Computed values

We ran r2SCAN+rVV10 on the (10-11) face of rhombohedral ordered Sn0.75Ge0.25O (R3) (remark: may be polar) and found that its surface energy σ is 0.60 J m-2.

When orthorhombic Sc2ZrN3 (Immm) is calculated with r2SCAN, the bulk modulus B is 231 GPa.

When tetragonal FeGaN2 (I-42d) is calculated with r2SCAN+rVV10, the bulk modulus B is 189 GPa.

When monoclinic RaBa2SrCe3ThAs8 (C2/m) (temperature: 600, bands: hse06, carriers: holes, doping: 19) is calculated with derived from AMSET without the carriers' screening of phonons (r2SCAN's bands fitted to HSE06's, with spin-orbit coupling), and from the phonons' Boltzmann equation (r2SCAN+rVV10), the peak p-type ZT at 600 K with the lattice thermal conductivity scaled from 300 K is 0.42.

When monoclinic PtSnO4 (P2/m) (ISPIN = 1) is calculated with r2SCAN, the formation energy per atom is -1.22 eV atom⁻¹.

When rhombohedral AlCl3 (R-3c) is calculated with HSE06, the calculated minimum direct energy gap is 4.71 eV.

We ran r2SCAN+rVV10 on Ag2CdSiTe2Se2 (C2) and found that its bulk modulus B is 45 GPa.

We ran r2SCAN on hexagonal ZrCoIn (P-62m) and found that its formation energy per atom is -0.30 eV atom⁻¹.

We ran r2SCAN+U on tetragonal Hg2Ni3SbO8 (P43212) and found that its modulus of rigidity is 39 GPa and its E is 107 GPa.

When cubic LuOF (F-43m) is calculated with DD-r2SCANH with spin-orbit coupling, the DD-r²SCANH Eg(min. direct) − Eg(fundamental) is 0.24 eV.

We ran r2SCAN+rVV10 on Ag3TaS4 (Pnma) and found that its volume is 22.2 Å³ per atom.

When the (11-21) face of hexagonal Ni2Ge (P-62m) (ISPIN = 1) is calculated with r2SCAN, the surface energy σ is 1.52 J m-2.

We ran r2SCAN on monoclinic ZnGaSiAs3 (Cm) and found that its formation energy per atom is -0.32 eV atom⁻¹.

When Ag2ZnSiTe4 (I-4) (temperature: 600, bands: hse06, carriers: holes, doping: 19) is calculated with strained cells' levels (r2SCAN, without spin-orbit coupling), the valence-band deformation potential is 2.4 eV.

When rhombohedral LuBiO2 (R-3m) is calculated with the Boltzmann equation for a metal (on r2SCAN's electron-phonon coupling, with PBEsol's spin-orbit correction), the r2SCAN electron mean free path at 300 K, including any spin-orbit correction is 5.7 nm, the intrinsic (phonon-limited) resistivity ρe-ph at T = 300 K (r²SCAN plus SOC correction, if any) is 54.09 μΩ-cm, the line resistivity at 8 nm linewidth and 300 K (square cross-section, r2SCAN with any spin-orbit coupling correction) is 46.9 μΩ-cm, the r2SCAN Drude scattering time τ of electrons at 300 K, including any SOC correction is 3.5 fs, the ρ_max/ρ_min over crystal directions is 43.71 and the phonon-limited electrical resistivity at 300 K in the lowest-resistivity direction is 36.47 μΩ-cm.

We ran r2SCAN on the (0001) face of hexagonal YNb3O6 (P6322) (remark: may be polar) and found that its surface energy σ is 2.13 J m-2.

When the (107) surface of ZrNb2SnH6 (I4/mmm) is calculated with r2SCAN, the vacuum work function is 4.09 eV.

We ran a learned potential, on a structure that the potential relaxed and DFT didn't on rhombohedral Na2LiC16Te (R-3m) and found that its MLIP-relaxed volume (no DFT relaxation) is 12.20 Å³ per atom, its energy of formation ΔEf from a machine-learned interatomic potential at the geometry optimized with that potential rather than DFT is -0.142 eV atom⁻¹ and its ΔE_MLIP vs. competing phases (MLIP-relaxed, not DFT-relaxed) is 38 meV per atom.

When trigonal AlSiAs (P3m1) is calculated with DD-r2SCANH with spin-orbit coupling, the DD-r²SCANH Eg(min. direct) − Eg(fundamental) is 0.58 eV.

When tetragonal Sc2CdC (P4/nmm) is calculated with PBEsol, the total magnetic moment per atom is 0.00 μ_B/atom.

When hexagonal ReMn2 (P63/mmc) is calculated with r2SCAN, the volume is 12.5 Å³ per atom.

We ran r2SCAN on Zr2O (Pnnm) and found that its total magnetic moment per atom is 0.00 μ_B/atom.

We ran r2SCAN+rVV10 on tetragonal AgCuZnAlSe4 (I-4) and found that its lowest plasma energy ħω_p over all polarisations is 1.88 eV, its median-to-maximum ratio of the plasma frequencies along the three principal axes is 1, its planar-surface αs is 73 %, its daylight transmittance at a film thickness of 10 nm is 88 %, its −Re(ε)/Im(ε) at a wavelength of 1064 nm is 0.57 and its reflectance (1064 nm) is 46 %.

We ran r2SCAN on the (110) face of cubic Sb12SiO20 (I23) and found that its surface energy σ is 0.45 J m-2.

We ran r2SCAN on orthorhombic Fe3Co9Si4 (Cmmm) and found that its volume is 10.8 Å³ per atom.

We ran PET-MAD corrected by r2SCAN+rVV10, by classical dynamics at 300 K on NaLi11P4 (Pm-3m) (temperature: 1000) and found that its linear thermal expansion coefficient at 300 K from molecular dynamics with a DFT-corrected potential is 41.4 ppm/K.

When the (103) face of tetragonal AgCuHgGeTe4 (I-4) is calculated with r2SCAN, the surface energy σ is 0.33 J m-2.

When monoclinic LaMg3Sb5Se6S6 (Cm) is calculated with r2SCAN, the formation energy per atom is -0.91 eV atom⁻¹.

When orthorhombic Cu3NiPd2O6 (Pmna) (temperature: 300, mass of: Pd, mass: 60.0) is calculated with Boltzmann equation in r2SCAN, with Pd's mass set to 60 (remark: without scattering by spins), the average lattice thermal conductivity at 300 K (BTE, r2SCAN) with the atomic mass of one element changed is 46.11 W m-1 K-1, the r2SCAN Boltzmann-transport lattice thermal conductivity κl along the best-conducting direction at 300 K after mass substitution on one element is 51.33 W m-1 K-1, the lowest directional κL at 300 K (r2SCAN, phonon BTE, mass of one element altered) is 39.96 W m-1 K-1, the lattice thermal conductivity anisotropy κ_max/κ_min at 300 K with one element's mass changed (BTE, r2SCAN) is 1.28, the r2SCAN BTE isotope-pure κph at T = 300 K, averaged over directions, with one element assigned a different mass is 48.19 W m-1 K-1 and the r2SCAN phonon thermal conductivity in the a direction at 300 K from Boltzmann transport theory with one element's mass artificially altered is 47.05 W m-1 K-1.

We ran r2SCAN on BiTe2 (P-3m1) and found that its spin polarization of the current (negative for minority spin) is 0.00 %, its ħω_p (minimum over directions) is 6.95 eV, its highest Drude plasma frequency along any direction is 8.16 eV, its ρλ is 9.9 10⁻¹⁶ Ω m², its resistivity × electron MFP, best axis is 8.5 10⁻¹⁶ Ω m² and its worst-axis ρλ product is 10.8 10⁻¹⁶ Ω m².

We ran r2SCAN on orthorhombic TaReB (Pmma) and found that its volume is 12.5 Å³ per atom.

We ran the bands' velocities (r2SCAN, with PBEsol's spin-orbit correction) on hexagonal Hf5CuSb3 (P63/mcm) (spin-orbit: if heavy) and found that its r2SCAN plasma energy including any spin-orbit correction is 2.83 eV.